| compound | symmetry | system | theory | remark | surface energy referenced to the bulk and molecular H2 [J/m²] |
|---|---|---|---|---|---|
| GeSi(11-20) slab | P3m1, no. 156 | 7.9 Å film, hydrogen-capped | GGA-PBE | - | 0.222 |
| 3C-CSi(110) slab | F-43m, no. 216 | 6.2 Å film, hydrogen-capped | GGA-PBEsol | - | -0.043 |
| Ge3Si2Sn(11-20) slab | P3m1, no. 156 | 4.1 Å film, hydrogen-capped | MACE-MPA-0 (machine-learned potential) | - | 0.145 |
| Ge-III(001) slab | - | 9.0 Å film, hydrogen-capped | GGA-PBEsol | doubtful: it includes the strain energy of another functional's geometry | 0.487 |
| zinc-blende GeSn(110) slab | - | 11.0 Å film, hydrogen-capped | PW91 | doubtful: it includes the strain energy of another functional's geometry | 0.412 |
| GeSiSn2(11-20) slab | R3m, no. 160 | 8.6 Å film, hydrogen-capped | PET-OMat-S (machine-learned potential) | - | 0.278 |
| Si(001) slab | Ia-3, no. 206 | 10.0 Å film, hydrogen-capped | GGA-PBE | - | 0.069 |
| C | Fd-3m | (110) surface, 3.8 Å film, hydrogen-capped | BLYP | - | -0.898 |